Calculated properties

CaGaPt (P-6m2, #187), neutral B interstitial (B_i), cell size N_atoms = 36 / HSE / near-Fermi-level density of states (DOS, window half-width ≈ 0.4 eV) 0.442 states/eV per atom
ZrCuAl (P-6m2) / HSE / near-Fermi-level density of states (DOS, window half-width ≈ 0.4 eV) 0.431 states/eV per atom
MoSe4Ta2Te2 (P3m1, #156), neutral Ta vacancy (V_Ta) (site 1 of 2), cell size N_atoms = 36 / r2SCAN+rVV10 (remark: doubtful: the cells may differ in a second way, such as a distortion that only some of them made, so their differences needn't come from the stated change) / near-Fermi-level density of states (DOS, window half-width ≈ 0.4 eV) 0.515 states/eV per atom
Mg3Sr4 (P6/mmm, #191), neutral O interstitial (O_i), cell size N_atoms = 42 / r²SCAN / near-Fermi-level density of states (DOS, window half-width ≈ 0.4 eV) 0.956 states/eV per atom
RuSn3Sr (I4mm, #107) / r2SCAN+rVV10+SOC (remark: doubtful: a reported test of magnetic order or of stability may not show what is said of it) / near-Fermi-level density of states (DOS, window half-width ≈ 0.4 eV) 0.603 states/eV per atom
CuRh4Sb3Sr2 (P-4m2, #115), neutral Kr interstitial (Kr_i), cell size N_atoms = 30 / HISS / near-Fermi-level density of states (DOS, window half-width ≈ 0.4 eV) 0.454 states/eV per atom
CsCl-type RuSi / LDA (VWN) / near-Fermi-level density of states (DOS, window half-width ≈ 0.4 eV) 0.152 states/eV per atom
Ag5AlLa6 (Cmmm, #65) / r²SCAN / near-Fermi-level density of states (DOS, window half-width ≈ 0.4 eV) 0.939 states/eV per atom